Calculated properties

| Crystal | Symmetry | Case | Functional | Remark | Formation energy [eV] |
|---|---|---|---|---|---|
| Fe4IrCoSi2 | P-4m2 | neutral Ir vacancy, 32-atom cell, from the pure elements | HSE | doubtful: it includes the strain energy of another functional's geometry | 2.9 |
| HfTiSb | P4/nmm | neutral Hf vacancy, 24-atom cell, from the pure elements | LAK | doubtful: it includes the strain energy of another functional's geometry | 1.5 |
| La₂Pt₄AuSn₃ | P4̄m2 | neutral point defect V(Pt) (site 3 of 3), 30-atom simulation cell, with respect to the elemental phases | SevenNet-0 (machine-learned potential) | doubtful: it relaxed to a cell whose proportions differ from the given one's by over 8% | 1.0 |
| Ba₂IrO₄ | P4/mmm | neutral point defect V(O), 28-atom simulation cell, with respect to the elemental phases | r2SCAN+D3(BJ)-ATM | not the ground state; doubtful: it includes the strain energy of another functional's geometry | 3.9 |
| double perovskite CaHe₂ZrF₆ | - | neutral point defect V(He), 40-atom simulation cell, with respect to the elemental phases | SevenNet-l3i5 (machine-learned potential) | - | -0.4 |
| Sc₃RhAu₂ | P4/mmm | neutral point defect V(Rh), 24-atom simulation cell, with respect to the elemental phases | SCAN+rVV10 | doubtful: it includes the strain energy of another functional's geometry | 2.7 |
| Co₁₃Ni₃ | Amm2 | neutral point defect V(Co) (site 4 of 7), 32-atom supercell, Ni-rich conditions | vdW-DF2 | doubtful: it includes the strain energy of another functional's geometry | 0.9 |
| Sc₆Sn₂Ge | P31m | neutral point defect Sn(Sc) (12-fold site), 27-atom simulation cell, with respect to the elemental phases | r²SCAN | - | 0.5 |
| AgGaSe₂O₈ | C2/m | neutral point defect V(Ga), 48-atom simulation cell, with respect to the elemental phases | r²SCAN | - | 8.0 |
| Sc₂Zn₂O₅ | R3m | neutral point defect V(O) (site 1 of 5), 36-atom simulation cell, with respect to the elemental phases | r²SCAN | - | 6.3 |
| CuFeCo₄Se₈ | I4̄m2 | neutral point defect V(Se) (next to 3 Co and 1 Cu), 28-atom simulation cell, with respect to the elemental phases | r2SCAN+rVV10 | not the ground state; doubtful: it includes the strain energy of another functional's geometry | 2.7 |
| ordered W₀.₇₅Mo₀.₂₅ | I4/mmm | neutral point defect V(Mo), 32-atom supercell, W-rich conditions | r²SCAN | - | 3.7 |
| ordered Mg₂.₅Zn₀.₅In | C2/m | neutral point defect In(Mg) (next to 4 In, 6 Mg and 2 Zn), 32-atom simulation cell, with respect to the elemental phases | r²SCAN | - | 0.0 |
| Sr₂NH | R3̄m | neutral point defect Cuᵢ, 28-atom simulation cell, with respect to the elemental phases | r²SCAN | - | 2.8 |
| Ga₆P₃As₂Sb | Cm | neutral point defect V(As) (site 1 of 2), 36-atom simulation cell, with respect to the elemental phases | mBEEF | doubtful: it includes the strain energy of another functional's geometry | 3.0 |
| Zr₂NiAsP | P6₃/mmc | neutral point defect P(As), 30-atom simulation cell, with respect to the elemental phases | r2SCAN+rVV10 | - | -0.6 |
| ordered In₀.₂₅Ga₀.₇₅S | R3m | neutral point defect Sᵢ, 32-atom simulation cell, with respect to the elemental phases | HSE06+D3(BJ) | doubtful: it includes the strain energy of another functional's geometry | 1.6 |
| Au₂AgIn₂Sn | P4̄m2 | neutral point defect Sn(Ag), 24-atom simulation cell, with respect to the elemental phases | GGA-PBEsol | doubtful | -0.7 |
| YRhAuAg | Pmmm | neutral point defect Ag(Rh), 32-atom simulation cell, with respect to the elemental phases | HSE | doubtful: it includes the strain energy of another functional's geometry | 2.1 |
| SnSTe | R3m | neutral point defect V(S) (site 1 of 2), 24-atom simulation cell, with respect to the elemental phases | HSE | doubtful: it includes the strain energy of another functional's geometry | 1.1 |
| PtNi₅Al₆ | P4/mmm | neutral point defect V(Ni) (site 3 of 3), 48-atom simulation cell, with respect to the elemental phases | HSE | doubtful: it includes the strain energy of another functional's geometry | 1.4 |
| LaZn₃N₃ | P6₃/mmc | neutral point defect V(N) (3-fold site), 42-atom simulation cell, with respect to the elemental phases | BLYP | doubtful: it includes the strain energy of another functional's geometry | 3.0 |
| Ta₃Ir₅ | Cmmm | neutral point defect V(Ta) (next to 8 Ir and 4 Ta), 32-atom supercell, Ir-rich conditions | SevenNet-0 (machine-learned potential) | - | -0.1 |
| YMnGeO₅ | P1̄ | neutral point defect V(Mn) (site 1 of 2), 32-atom simulation cell, with respect to the elemental phases | r2SCAN+rVV10 | doubtful: it includes the strain energy of another functional's geometry | 6.8 |
| ZrMnRh₂ | P4/mmm | neutral point defect V(Mn), 32-atom simulation cell, with respect to the elemental phases | MACE-MPA-0 (machine-learned potential) | not the ground state | 1.7 |
| Ga₅AlN₄As₂ | Cm | neutral point defect V(Ga) (site 3 of 5), 36-atom simulation cell, with respect to the elemental phases | GGA-PBEsol | - | 2.5 |
| Rh₄ZnGe₂ | P4/mmm | neutral point defect V(Rh), 28-atom simulation cell, with respect to the elemental phases | GGA-PBEsol | - | 1.4 |
| Mg₉In₂Sn | P4/mmm | neutral point defect Nᵢ, 24-atom simulation cell, with respect to the elemental phases | PET-OMAD-S (machine-learned potential) | - | -2.0 |
| CsMg₂Cd₂As₃ | P4mm | neutral point defect V(Cs), 32-atom simulation cell, with respect to the elemental phases | r²SCAN | - | 3.1 |
| Zr₆AuSn | Pm3̄ | neutral point defect Sn(Zr), 32-atom simulation cell, with respect to the elemental phases | MACE-MPA-0 (machine-learned potential) | - | 0.1 |
| Hf3S2SeTe3 | Cm | neutral Te vacancy (site 3 of 3), 27-atom cell, from the pure elements | MS0 | doubtful: it includes the strain energy of another functional's geometry | 2.7 |
| InAuNiSn | P3m1 | neutral point defect Inᵢ, 36-atom simulation cell, with respect to the elemental phases | SevenNet-l3i5 (machine-learned potential) | - | 0.6 |